Computed values

[r²SCAN, averaged at 300 K, over all directions] orthorhombic yttrium orthoscandate (Pnma): average hole effective mass = 1.44 mₑ
[r²SCAN+rVV10, averaged at 300 K] rhombohedral InSbTe3 (R3m): average hole effective mass = 0.58 mₑ
[r²SCAN+rVV10, averaged at 300 K] cubic Cs2NaAsBr6 (Fm-3m): average hole effective mass = 2.21 mₑ
[r²SCAN, averaged at 300 K, over all directions] perovskite strontium hafnium sulfide: average hole effective mass = 0.68 mₑ